compound  space group  functional  remark  calculated band gap [eV]
Mn₈V₃FeAl₄  Pm3̄m  mBEEF  doubtful  0.00